Simulation summary

| crystal | symmetry | theory | modulus of rigidity (G) [GPa] | Young modulus [GPa] |
|---|---|---|---|---|
| Na3GaO(O2)2 | P-1, #2 | r2SCAN | 20 | 52 |
| MgTaIrZn | F-43m, #216 | r2SCAN | 65.1 | 174 |
| InAl2P3 | Cc, #9 | r2SCAN | 45 | 115 |
| Ga2Te3 | Cc, #9 | r2SCAN+rVV10 | 20 | 49 |